Compound & Space group & Functional & Remark & Result \\
\hline
Pb2OF2 & P42/nmc, No. 137 & r²SCAN & - & nearest neighbours (Pb–O) 2.23 Å; nearest neighbours (Pb–F) 2.53 Å \\
Cu2ZnSiTe2S2 & C2, No. 5 & r²SCAN & signs depend on the cell's orientation & piezoelectric strain coefficient (d14) 1.3 pC/N; piezoelectric strain coefficient (d16) 0.3 pC/N; piezoelectric strain coefficient (d21) 0.5 pC/N; piezoelectric strain coefficient (d22) 0.4 pC/N; piezoelectric strain coefficient (d23) -0.1 pC/N; piezoelectric strain coefficient (d25) 1.5 pC/N \\